Computed values

| Formula | Symmetry | Case | Functional | Remark | Result |
|---|---|---|---|---|---|
| ordered Rb0.5Li0.5Br | Immm | - | PET-OMAD-S (machine-learned potential) | - | arithmetic mean of the Voigt and Reuss shear moduli 5.93 GPa; modulus of elasticity (Hill average) 15.89 GPa; polycrystalline Poisson's ratio ν (Hill average) 0.340; polycrystalline P-wave velocity 2.673 km s⁻¹; isotropic aggregate V_S 1.316 km s⁻¹; θ_D from elastic constants 140.7 K |
| CaAu2SiS4 | I222 | - | PBEsol | - | electron effective mass 0.27 m_0 |
| La3Cu4P4 | Immm | - | r2SCAN | - | mean density of states in a window of roughly ±0.4 eV centred on E_F 0.366 states/eV per atom |
| SnFBr | P21/m | Cl_F center, 1 in 12 | vdW-DF2 | doubtful: it includes the strain energy of another functional's geometry | substitution energy E_sub 2.43 eV |
| PbCd5Se6 | R3 | Sb_Se center (site 2 of 4), 1 in 24 | PBEsol | - | substitution energy E_sub 1.78 eV |
| SnSi2Ge3 | Pmm2 | neutral Ge_Sn center (site 1 of 2), 24-atom cell, from the pure elements | LDA | doubtful: it includes the strain energy of another functional's geometry | formation energy E_f -0.19 eV |
| VSnO4 | I41md | - | PBEsol | - | volume 10.9 Å³ per atom |
| Ti2Se3(11-20) surface | R-3c | 12.5 Å film | r2SCAN | - | mean NN distance 2.504 Å; height difference between the highest and lowest nuclei in the film 11.81 Å; minimum interatomic distance 2.416 Å |
| YGaAl6N8 | P-42m | neutral V_N center (next to 3 Al and 1 Y), 32-atom cell, from the pure elements | MACE-MPA-0 (machine-learned potential) | - | formation energy E_f 4.08 eV |
| In8GaSi | P1 | - | PBEsol | - | density 7.029 g/cm3; mean NN distance 2.888 Å; unit-cell edge length a 5.778 Å; b 5.902 Å; unit cell dimension c 7.832 Å; mean Ga–neighbor distance (12 nearest neighbors) 3.273 Å |
| Hf2VS6 | R-3 | sheet, 1 layer | rVV10 | - | net magnetic moment μ 0.11 μB per atom |
| BaAgAlGe2 | I-4m2 | - | mBEEF | - | mean density of states in a window of roughly ±0.4 eV centred on E_F 0.322 states/eV per atom |
| Hf2GeN | P63/mmc | O_N center, 1 in 8 | PBEsol | - | substitution energy E_sub -0.50 eV |
| ordered Mg0.5Zn1.5Pt3Si | R3m | - | PET-OMAD-S (machine-learned potential) | - | highest phonon frequency at q = 0 for the cell used in the calculation 507.8 cm-1 |
| Ge7S3Se2Te2 | P1 | I_Te center (site 2 of 2), 1 in 4 | vdW-DF3-opt2 | doubtful: it includes the strain energy of another functional's geometry | substitution energy E_sub 0.39 eV |
| SrIn5 | Cmmm | (100) surface, 7.0 Å film | PBEsol | doubtful | mean density of states in a window of roughly ±0.2 eV centred on E_F 0.481 states/eV per atom |
| Co2AgAl4(11-20) surface | R3m | 5.6 Å film | EAM (force field) | - | surface energy per unit area 1.26 J m-2 |
| Ga6As5Sb | Pm | neutral Ga vacancy (site 6 of 6), 48-atom cell | HSE06 | - | calculated largest E_g near the Fermi energy 0.752 eV; calculated gap between the highest occupied and lowest unoccupied levels 0.000 eV |
| ZnAl2Se4 | I-42m | (101) surface, 14.6 Å film | PBEsol | - | IP 5.97 eV |
| Ga2SeSTe | Cc | - | HSE12 | - | median of the optical transition energies 6.326 eV |
| HfNb2Ge | - | (001) film, about 8 Å thick (on the ordered crystal's own axes), with Zr for the outermost Nb | vdW-DF-C09 | - | work function 3.50 eV |
| Zr2In | P63/mmc | (10-10) surface, 8.7 Å film | r2SCAN | - | mean density of states in a window of roughly ±0.2 eV centred on E_F 1.430 states/eV per atom |
| ScInN2 | Pmma | - | PBEsol | - | θ_D from elastic constants 611.2 K |
| Ir4NbSn7 | Fd-3m | far pair | optPBE-vdW | doubtful: it includes the strain energy of another functional's geometry | pair interaction energy (negative = attractive) 0.678 eV |
| Ga3Al2N4P | Cm | Hg_Al center (site 1 of 2), 1 in 6 | MACE-MPA-0+D3(BJ) (machine-learned potential) | - | substitution energy E_sub 4.86 eV |
| CaYAuSn | F-43m | Zr_Ca center, 25% Zr | r2SCAN | - | unit-cell edge length a 7.361 Å; average distance from the dopant site to its 8 nearest neighbors 3.017 Å; relative change in volume per atom -1.745 % |
| Ca2NbN3(1 0 0) surface | C2/c | 9.2 Å film | LDA | - | conduction band minimum below the vacuum level 2.99 eV |
| CuBS2 | I-42d | Sb substituting for Cu, 1 in 8 | GW (G₀W₀@r²SCAN) | - | calculated gap between the highest occupied and lowest unoccupied levels 0.761 eV |
| Ti4TaCo5(1 1 0) surface | P4/mmm | 8.2 Å film | r2SCAN | doubtful | surface energy per unit area 2.39 J m-2 |
| FrPbBi | Imm2 | (010) surface, 7.2 Å film | PBEsol | - | surface energy per unit area 0.18 J m-2 |
| TlCrOsO6 | P312 | - | PBEsol | - | volume 14.0 Å³ per atom |
| Yb5Sn3 | I4/mcm | neutral V_Sn center (10-fold site), 32-atom cell | HSE06 | doubtful | mean density of states in a window of roughly ±0.4 eV centred on E_F 0.441 states/eV per atom |